[r2SCAN+rVV10] Ca3TeO6 in P21/c: cell volume per atom = 12.8 Å3/atom
[r2SCAN] Mg2VO4Cl in Pbcm: ion-clamped dielectric constant (r²SCAN) = 3.10